Calculated properties

compound; case; method; remark; result
bare copper(111); "reaction MoCl5 → MoCl4* + Cl* at a full inhibitor layer of butanethiol (bound by BuSH → C4H9S* + ½ H2; 6.1 per nm²), less one molecule per cell,, 1.48 nm² cell, gas at 10 Pa"; transition-state theory on optB88-vdW//r2SCAN+rVV10; "not checked against measurements; each molecule is taken to wait as the bound ion; from a constrained structure, not a true saddle; includes a rearrangement of the surface; the adsorbed precursor is ionized, so this holds only at about one per cell; the inhibitors move aside, over an unknown barrier; the product can fall back, so it assumes a further step that takes 1 s; the top may be a constrained point on the way into the layer; with estimated vibrations"; "base-10 logarithm of the per-site net rate in s⁻¹ at 250 °C, assuming no competing reactions 0.0; base-10 logarithm of the per-site net rate in s⁻¹ at 400 °C, assuming no competing reactions -1.6; base-10 logarithm of the per-site net rate in s⁻¹ at 550 °C, assuming no competing reactions -3.7"
bare tungsten(110); "reaction [C4H12NSi]* + Mo(NtBu)2(NMe2)2 → NMe2* + [C4H12NSi]Mo(NtBu)2(NMe2)* (Mo(NtBu)2(NMe2)2 = bis(tert-butylimido)bis(dimethylamido)molybdenum) at a full inhibitor layer of bis(dimethylamino)dimethylsilane (bound by SiMe2(NMe2)2 → SiC4H12N* + C2H6N*; 1.3 per nm²), 1.48 nm² cell, gas at 10 Pa"; transition-state theory on r2SCAN+rVV10; "not checked against measurements; a higher saddle may lie on the way; with estimated vibrations"; "base-10 logarithm of the per-site net rate in s⁻¹ at 150 °C, assuming no competing reactions -38.0; base-10 logarithm of the per-site net rate in s⁻¹ at 250 °C, assuming no competing reactions -32.0; base-10 logarithm of the per-site net rate in s⁻¹ at 350 °C, assuming no competing reactions -27.9"
bare molybdenum(110); "reaction [C2H5O]* + Ru(tmm)(CO)3 → [C2H5O]Ru(tmm)(CO)2* + CO (Ru(tmm)(CO)3 = tricarbonyl(trimethylenemethane)ruthenium) at a full inhibitor layer of ethanol (bound by EtOH → C2H5O* + ½ H2; 5.9 per nm²), less one molecule per cell,, 1.54 nm² cell, gas at 10 Pa"; transition-state theory on rev-vdW-DF2//r2SCAN+rVV10; "not checked against measurements; a lower path may exist; from a constrained structure, not a true saddle; the reference layer relaxed to a lower form; the top may be a constrained point on the way into the layer; with estimated vibrations"; "base-10 logarithm of the per-site net rate in s⁻¹ at 150 °C, assuming no competing reactions -10.4; base-10 logarithm of the per-site net rate in s⁻¹ at 250 °C, assuming no competing reactions -8.8; base-10 logarithm of the per-site net rate in s⁻¹ at 350 °C, assuming no competing reactions -7.7"
bare Ru(0001); "reaction Ti(NMe2)4 → Ti(NMe2)3* + NMe2* (Ti(NMe2)4 = tetrakis(dimethylamido)titanium) at a full inhibitor layer of bis(dimethylamino)dimethylsilane (bound by SiMe2(NMe2)2 → SiC6H17N2* + ½ H2; 1.9 per nm²), less one molecule per cell,, 1.57 nm² cell, gas at 10 Pa"; transition-state theory on optB88-vdW//r2SCAN+rVV10; "not checked against measurements; from a constrained structure, not a true saddle; the inhibitors move aside, over an unknown barrier; the product can fall back, so it assumes a further step that takes 1 s; the top may be a constrained point on the way into the layer; with estimated vibrations"; "base-10 logarithm of the per-site net rate in s⁻¹ at 150 °C, assuming no competing reactions -4.0; base-10 logarithm of the per-site net rate in s⁻¹ at 250 °C, assuming no competing reactions -5.4; base-10 logarithm of the per-site net rate in s⁻¹ at 350 °C, assuming no competing reactions -7.8"
bare TiN(100); "reaction [C2H3O2]* + Ru(EtCp)(dmpd) → dmpd* + [C2H3O2]Ru(EtCp)* (Ru(EtCp)(dmpd) = (2,4-dimethylpentadienyl)(ethylcyclopentadienyl)ruthenium) at a full inhibitor layer of acetic acid (bound by AcOH → C2H3O2* + ½ H2; 5.6 per nm²), 1.78 nm² cell, gas at 10 Pa"; transition-state theory on optB88-vdW//r2SCAN+rVV10; "not checked against measurements; from a constrained structure, not a true saddle; its electronic state is in doubt; the final products' energy is unknown; with estimated vibrations"; "base-10 logarithm of the per-site net rate in s⁻¹ at 150 °C, assuming no competing reactions -60.3; base-10 logarithm of the per-site net rate in s⁻¹ at 250 °C, assuming no competing reactions -49.0; base-10 logarithm of the per-site net rate in s⁻¹ at 350 °C, assuming no competing reactions -41.4"
OH-terminated amorphous TiO2 (4.1 OH nm⁻²); reaction butanal → C4H7O* + H* (as an enolate), 1.46 nm² cell, gas at 10 Pa; transition-state theory on rev-vdW-DF2//r2SCAN+rVV10; "this method missed its lab check on sticking probabilities; a by-product's leaving isn't counted; one patch of a glass that a learned potential made; the product can fall back, so it assumes a further step that takes 1 s; with estimated vibrations"; "base-10 logarithm of the per-site net rate in s⁻¹ at 150 °C, assuming no competing reactions -10.1; base-10 logarithm of the per-site net rate in s⁻¹ at 250 °C, assuming no competing reactions -10.9; base-10 logarithm of the per-site net rate in s⁻¹ at 350 °C, assuming no competing reactions -11.4; base-10 logarithm of the per-site net rate in s⁻¹ at 450 °C, assuming no competing reactions -11.8"
hydroxylated m-ZrO2(-111) slab carrying 4.5 bridging OH per nm²; "reaction Ru(tmm)(CO)3 → Ru(tmm)(CO)2* + CO (Ru(tmm)(CO)3 = tricarbonyl(trimethylenemethane)ruthenium) at a full inhibitor layer of acetylacetone (enol) (bound by Hacac + OH* → C5H7O2* + H2O; 3.0 per nm²), less one molecule per cell,, 1.33 nm² cell, gas at 10 Pa"; transition-state theory on HSE06-D3(BJ)//r2SCAN+rVV10; "not checked against measurements; a spectator ligand has slipped on or left its metal; the reference layer relaxed to a lower form; with estimated vibrations"; "base-10 logarithm of the per-site net rate in s⁻¹ at 150 °C, assuming no competing reactions -17.9; base-10 logarithm of the per-site net rate in s⁻¹ at 250 °C, assuming no competing reactions -14.6; base-10 logarithm of the per-site net rate in s⁻¹ at 350 °C, assuming no competing reactions -12.4"
model native oxide of Mo: a-MoO3, 4.1 OH nm⁻²; "reaction O-[C3H9Si]* + HfCl4 → O-HfCl3* + [C3H9Si]Cl at a full inhibitor layer of (dimethylamino)trimethylsilane (bound by SiMe3(NMe2) + H* → SiC3H9* + C2H7N; 2.7 per nm²), 1.46 nm² cell, gas at 10 Pa"; transition-state theory on HSE06-D3(BJ)//r2SCAN+rVV10; "not checked against measurements; an unconfirmed saddle; one patch of a glass that a learned potential made; with estimated vibrations"; "base-10 logarithm of the per-site net rate in s⁻¹ at 150 °C, assuming no competing reactions -9.4; base-10 logarithm of the per-site net rate in s⁻¹ at 250 °C, assuming no competing reactions -7.8; base-10 logarithm of the per-site net rate in s⁻¹ at 350 °C, assuming no competing reactions -6.7"
model of the native oxide film on cobalt, wurtzite CoO(0001) with bridging OH at a surface density of 5.7 nm⁻²; reaction O-H* + Ru(EtCp)2 → O-Ru(EtCp)* + EtCpH (Ru(EtCp)2 = bis(ethylcyclopentadienyl)ruthenium), 1.40 nm² cell, gas at 10 Pa; transition-state theory on r2SCAN+rVV10; this method missed its lab check on sticking probabilities; "base-10 logarithm of the per-site net rate in s⁻¹ at 150 °C, assuming no competing reactions -9.9; base-10 logarithm of the per-site net rate in s⁻¹ at 250 °C, assuming no competing reactions -8.2; base-10 logarithm of the per-site net rate in s⁻¹ at 350 °C, assuming no competing reactions -7.0; base-10 logarithm of the per-site net rate in s⁻¹ at 450 °C, assuming no competing reactions -6.2"
non-crystalline Si3N4 with 4.3 surface NH2 and 4.3 surface NH per square nanometer; "reaction N-H* + HfCp(NMe2)3 → N-Hf(C5H5)(NMe2)2* + HNMe2 (HfCp(NMe2)3 = (cyclopentadienyl)tris(dimethylamido)hafnium) at a full inhibitor layer of pivalic acid (bound by tBuCOOH + NH2* → C5H9O2* + NH3; 3.4 per nm²), 1.16 nm² cell, gas at 10 Pa"; transition-state theory on rev-vdW-DF2//r2SCAN+rVV10; "not checked against measurements; from a constrained structure, not a true saddle; its edge-sharing tetrahedra may be unusually reactive; one patch of a glass that a learned potential made; the final products' energy is unknown; the slab has a lower form; with estimated vibrations"; "base-10 logarithm of the per-site net rate in s⁻¹ at 150 °C, assuming no competing reactions -122.0; base-10 logarithm of the per-site net rate in s⁻¹ at 250 °C, assuming no competing reactions -99.5; base-10 logarithm of the per-site net rate in s⁻¹ at 350 °C, assuming no competing reactions -84.2"
OH-terminated amorphous Ta2O5 (4.7 OH nm⁻²); "reaction O-H* + MoO2Cl2 → O-MoOCl2(OH)* at a full inhibitor layer of ethanol (bound by EtOH + OH* → C2H5O* + H2O; 4.7 per nm²), less one molecule per cell,, 1.27 nm² cell, gas at 10 Pa"; transition-state theory on optB88-vdW//r2SCAN+rVV10; "not checked against measurements; one patch of a glass that a learned potential made; the product can fall back, so it assumes a further step that takes 1 s; the slab has a lower form; with estimated vibrations"; "base-10 logarithm of the per-site net rate in s⁻¹ at 250 °C, assuming no competing reactions -7.6; base-10 logarithm of the per-site net rate in s⁻¹ at 400 °C, assuming no competing reactions -9.0; base-10 logarithm of the per-site net rate in s⁻¹ at 550 °C, assuming no competing reactions -9.8"
Cu2O(100) surface bearing 5.6 bridging OH groups per nm², representing the native oxide of copper; "reaction C6H11* + H2 → C6H12 + H* at a full inhibitor layer of 3-hexyne (bound by hexyne + H* → C6H11*; 2.8 per nm²), 1.43 nm² cell, gas at 10 Pa"; transition-state theory on HSE06-D3(BJ)//r2SCAN+rVV10; "r2SCAN+rVV10 missed its lab check on layers' densities and losses; a spin crossing wasn't calculated; with estimated vibrations"; "base-10 logarithm of the per-site net rate in s⁻¹ at 150 °C, assuming no competing reactions -26.6; base-10 logarithm of the per-site net rate in s⁻¹ at 250 °C, assuming no competing reactions -20.8; base-10 logarithm of the per-site net rate in s⁻¹ at 350 °C, assuming no competing reactions -16.8; base-10 logarithm of the per-site net rate in s⁻¹ at 450 °C, assuming no competing reactions -13.9"
amorphous HfO2 with 6.7 OH per nm²; "reaction O-H* + HfCpCl3 → O-Hf(C5H5)Cl2* + HCl (HfCpCl3 = trichloro(cyclopentadienyl)hafnium) at a full inhibitor layer of bis(dimethylamino)dimethylsilane (bound by SiMe2(NMe2)2 + H* → SiC4H12N* + C2H7N; 1.7 per nm²), less one molecule per cell,, 1.19 nm² cell, gas at 10 Pa"; transition-state theory on ωB97M-V//r2SCAN+rVV10; "not checked against measurements; from a constrained structure, not a true saddle; one patch of a glass that a learned potential made; the separated products may be too high; with estimated vibrations"; "base-10 logarithm of the per-site net rate in s⁻¹ at 150 °C, assuming no competing reactions 4.1; base-10 logarithm of the per-site net rate in s⁻¹ at 250 °C, assuming no competing reactions 4.1; base-10 logarithm of the per-site net rate in s⁻¹ at 350 °C, assuming no competing reactions 3.9"
OH-terminated amorphous SiO2 (4.1 OH nm⁻²); "reaction [C4H10O3P]* + Mo(PhEt)2 → [C4H10O3P]Mo(PhEt)* + PhEt (Mo(PhEt)2 = bis(ethylbenzene)molybdenum) at a full inhibitor layer of butylphosphonic acid (bound by BuPO3H2 + OH* → PC4H10O3* + H2O; 3.4 per nm²), less one molecule per cell,, 1.45 nm² cell, gas at 10 Pa"; transition-state theory on r2SCAN+rVV10; "not checked against measurements; no saddle was found; one patch of a glass that a learned potential made; the products lie above the transition state; the slab has a lower form; with estimated vibrations"; "base-10 logarithm of the per-site net rate in s⁻¹ at 150 °C, assuming no competing reactions -28.4; base-10 logarithm of the per-site net rate in s⁻¹ at 250 °C, assuming no competing reactions -22.7; base-10 logarithm of the per-site net rate in s⁻¹ at 350 °C, assuming no competing reactions -18.8"
AlN(0001), with NH2 on three in four of the top Al atoms and NH3 on the rest; reaction N-H* + MoOF4 → N-MoF4(OH)*, 1.00 nm² cell, gas at 10 Pa; transition-state theory on rev-vdW-DF2//r2SCAN+rVV10; "this method missed its lab check on sticking probabilities; a lower path may exist; includes a surface proton's move; other bonds change too; the polar slab has an unscreened field; the product can fall back, so it assumes a further step that takes 1 s; with estimated vibrations"; "base-10 logarithm of the per-site net rate in s⁻¹ at 150 °C, assuming no competing reactions -2.7; base-10 logarithm of the per-site net rate in s⁻¹ at 250 °C, assuming no competing reactions -4.7; base-10 logarithm of the per-site net rate in s⁻¹ at 350 °C, assuming no competing reactions -6.0; base-10 logarithm of the per-site net rate in s⁻¹ at 450 °C, assuming no competing reactions -6.9"
bare NiSi(010) slab cut from the Pnma cell with b as its shortest edge; "reaction Ru(tmm)(CO)3 → Ru(tmm)(CO)2* + CO* (with further changes of bonds; Ru(tmm)(CO)3 = tricarbonyl(trimethylenemethane)ruthenium), 1.13 nm² cell, gas at 10 Pa"; transition-state theory on optB88-vdW//r2SCAN+rVV10; "r2SCAN+rVV10 missed its lab check on sticking probabilities; a lower, reacted state exists; other bonds change too; the adsorbed molecule has a nearly broken bond; the product can fall back, so it assumes a further step that takes 1 s; the slab has a lower form"; "base-10 logarithm of the per-site net rate in s⁻¹ at 150 °C, assuming no competing reactions 2.2; base-10 logarithm of the per-site net rate in s⁻¹ at 250 °C, assuming no competing reactions 1.1; base-10 logarithm of the per-site net rate in s⁻¹ at 350 °C, assuming no competing reactions -1.4; base-10 logarithm of the per-site net rate in s⁻¹ at 450 °C, assuming no competing reactions -3.4"